We ran r2SCAN on a random alloy of AlP0.492As0.508 [F-43m] and found that its mean Al–P NN distance is 2.38 Å and its mean Al–As NN distance is 2.45 Å.
We ran r2SCAN on a randomly mixed alloy of Ni₃Ge₀.₂₅Sn₀.₇₅ [Pm3̄m] and found that its mean Ni–Ge NN distance is 2.53 Å and its mean Ni–Sn NN distance is 2.60 Å.
When a random alloy of Co0.254Pt0.746 [Fm-3m] is calculated with r2SCAN, the average NN distance d(Co–Co) is 2.69 Å, the mean Co–Pt NN distance is 2.71 Å and the average NN distance d(Pt–Pt) is 2.76 Å.
We ran r2SCAN on a randomly mixed alloy of MgTi₀.₁₂₅Ge₀.₈₇₅O₃ [R3̄] and found that its mean Ti–O NN distance is 1.96 Å and its mean Ge–O NN distance is 1.91 Å.
We ran r²SCAN+U on a randomly mixed alloy of GdV₀.₁₂₅Ga₀.₈₇₅O₃ [Pnma] and found that its mean V–O NN distance is 2.01 Å and its mean Ga–O NN distance is 1.99 Å.
When a randomly mixed alloy of GdTa₀.₅Nb₀.₅O₄ [C2/c] is calculated with r2SCAN, the mean Ta–O NN distance is 1.90 Å and the mean Nb–O NN distance is 1.89 Å.